{"formula": "TiTaIrNi5", "sg": "Pmm2, #25", "case": "-0.5% biaxial strain in the (010) plane", "xc": "DFT (PBEsol)", "remark": "doubtful: the average over energy may be far from the value at the Fermi level itself, and can even change the other way", "N(E) within ~0.2 eV of E_F [states/eV per atom]": 0.363}
{"formula": "CeCo3B2", "sg": "P6/mmm", "case": "+3% biaxial strain in the (0001) plane, other dimensions held", "xc": "DFT (r2SCAN)", "calculated electronic band gap [eV]": 0.00, "measured": "unstrained CeCo3B2 (P6/mmm): band gap = 0 eV (a metal, no gap)"}
{"formula": "Ge2SeTe", "case": "two-dimensional structure, +3% uniaxial strain along a shortest lattice vector, other dimensions held", "xc": "HSE12s", "remark": "doubtful", "electron affinity [eV]": 3.65}
{"formula": "YInC3N6", "sg": "Cm, #8", "xc": "DFT (r2SCAN)", "remark": "doubtful", "harmonic mean of the directional hole effective masses [m_e]": 1.706}
{"formula": "C4H12AuN2O6", "sg": "C2/c", "xc": "rVV10", "wavenumber of the lowest-lying optical phonon at the Brillouin zone centre (negative if imaginary) [1/cm]": 42.00}
{"formula": "neptunium(IV) fluoride", "sg": "I41/amd, #141", "xc": "DFT (PBEsol)", "ρ_calc [g/cc]": 6.647, "mean distance to the closest neighbouring atom [angstrom]": 2.185, "lattice parameter along the a axis [angstrom]": 6.951, "unit cell dimension c [angstrom]": 6.474, "avg. NN distance at the F site (4 neighbors) [angstrom]": 2.396, "measured": "NpF4 (monoclinic, ZrF4 type, C2/c): density = 6.8 g/cm³"}
{"formula": "Hf3SnSe7Te", "sg": "P3m1", "xc": "DFT (r2SCAN)", "remark": "doubtful: it includes the strain energy of another functional's geometry", "formation enthalpy [eV/atom]": -1.22}
{"formula": "Mg2Zn2SSe3", "sg": "P-421m", "xc": "MS-B86bl", "calculated direct gap E_g,dir [eV]": 2.365}
{"formula": "dicobalt germanide", "sg": "Pnma, #62", "case": "+1.6% uniaxial strain along [010]", "xc": "DFT (r2SCAN)", "N(E) within ~0.4 eV of E_F [states/eV per atom]": 0.761, "near-E_F spin polarization [%]": -42.65, "largest atomic spin magnetic moment [μB]": 1.146}
{"formula": "HfW3O8", "sg": "C222", "xc": "LAK", "N(E) within ~0.4 eV of E_F [states/eV per atom]": 0.301}
{"formula": "Ru2As2TeSe", "sg": "P-1", "case": "at 6 GPa", "xc": "hybrid DFT (HSE06)", "maximum distance from Ru to its first-shell neighbors [angstrom]": 2.852, "ΔV/V_0 [%]": -3.685}
{"formula": "Sn2BiAsSe2S3", "sg": "Cm, #8", "xc": "DFT (r2SCAN)", "calculated electronic band gap [eV]": 0.26}
{"formula": "Rb2MnBr4", "sg": "Fmmm, #69", "case": "+2% uniaxial strain along [001]", "xc": "DFT (r2SCAN)", "harmonic mean of the directional hole effective masses [m_e]": 1.775, "largest atomic spin magnetic moment [μB]": 4.467, "E(ε) − E(0) [meV atom⁻¹]": 1.297, "σ (uniaxial, tension positive) [GPa]": 0.556}
{"formula": "Nb2SSe3", "sg": "P3m1, #156", "xc": "r2SCAN+D3(BJ)", "atomic volume [Å^3/atom]": 21.5}
{"formula": "Ti4B2SnPb", "sg": "P2/m", "xc": "MACE-MPA-0 (machine-learned potential)", "formation enthalpy [eV/atom]": -0.40}
{"formula": "B20 CrGe", "sg": "P213", "case": "spins parallel", "xc": "DFT (PBEsol)", "lattice parameter along the a axis [angstrom]": 4.699, "ρ_calc [g/cc]": 7.978, "mean distance to the closest neighbouring atom [angstrom]": 2.377, "measured": "CrGe (FeSi type, P213): a = 4.78 Å"}